Computed values

DFT-PBEsol gives ScAsO3 in #160 a Debye temperature (elastic) of 387.6 K.

DFT-HSE06 predicts that Ag2SbS3 in #44 (remark: doubtful: it relaxed to a cell whose proportions differ from the given one's by over 8%) has a Debye temperature (elastic) of 201.1 K.

DFT-r2SCAN predicts that zirconium aluminum germanide (ZrAl2Ge) in #139 has a Debye temperature (elastic) of 484.9 K.

PET-OMat-S (machine-learned potential) predicts that silver manganese indium sulfide (AgMnInS3) in #1 has a Debye temperature (elastic) of 212.1 K.

DFT-PBEsol gives strontium cadmium sulfide (Sr2CdS3) in #71 a Debye temperature (elastic) of 285.6 K.

PET-OMAD-S (machine-learned potential) gives Ga3NPAs in Imm2 a Debye temperature (elastic) of 387.8 K.

DFT-PBEsol gives RbCa2TaO5 in Immm a Debye temperature (elastic) of 458.7 K.

DFT-PBEsol predicts that K2TlPO4 in #44 has a Debye temperature (elastic) of 239.9 K.